First-principles data

Crystal & Space group & Functional & Result \\
\hline
Mn3 Sb4 Ti1 & P63/mmc, #194 & r²SCAN & magnetic moment 1.42 μ_B/atom \\
Al2 Nb1 O6 Rb1 & P-31m, #162 & r²SCAN+rVV10 & magnetic moment 0.00 μ_B/atom \\
I6 K2 Th1 & P-31m, #162 & vdW-DF-cx & enthalpy of formation -1.33 eV per atom \\
As2 Cs1 H2 O8 Sc1 & P21/c, #14 & r²SCAN+rVV10 & volumetric mass density 3.98 g/cm³; decomposition energy ΔEd (compound minus competing phases) -12 meV atom⁻¹; E_coh 4.72 eV per atom \\
Ge1 Hg1 O4 Rb2 & I-4, #82 & r²SCANh & enthalpy of formation -1.49 eV per atom \\
Cu1 In1 Y2 & Fm-3m, #225 & PBE & enthalpy of formation -0.35 eV per atom \\
Ca1 Fe1 Te4 Y1 & Pmm2, #25 & r²SCAN & atomic volume 33.6 Å^3/atom \\
MgCoO2 & P4/mmm & r²SCAN+U & maximum on-site magnetic moment 2.57 μB; saturation magnetic polarisation Js 0.00 T; magnetic energy difference ΔE = E_other − EFM (lowest-energy other order) -89 meV per magnetic atom \\
Co1 Fe3 Lu1 Sc1 & P213, #198 & r²SCAN & enthalpy of formation -0.20 eV per atom \\
Rb2Sc2SnSe5 & P21/m & HSE06 & calculated energy band gap 1.95 eV \\
B2 Na2 O7 Te1 & C2/c, #15 & a learned potential, on a structure that the potential relaxed and DFT didn't & volume after relaxation with a machine-learning interatomic potential instead of DFT 9.31 Å^3/atom; energy of formation ΔEf from a machine-learned interatomic potential at the geometry optimized with that potential rather than DFT -2.068 eV per atom; MLIP energy above competing phases (MLIP-relaxed structure, no DFT relaxation) 36 meV atom⁻¹ \\
Ca1 Cd2 & Fd-3m, #227 & PBE & atomic volume 25.9 Å^3/atom \\
F1 I1 O1 & P212121, #19 & diffusion Monte Carlo on cohesion (with LDA's fixed nodes) & E_coh (DMC) 2.22 eV per atom \\
Eu1 Ge1 & P4/mmm, #123 & PBE & atomic volume 24.9 Å^3/atom \\
GdTaRu4Si3 & P4/nmm & r²SCAN & shear modulus 104 GPa; elastic modulus 265 GPa \\
BaZrWO6 & P6322 & r²SCAN & volumetric mass density 5.90 g/cm³; decomposition energy ΔEd (compound minus competing phases) 89 meV atom⁻¹; E_coh 6.71 eV per atom \\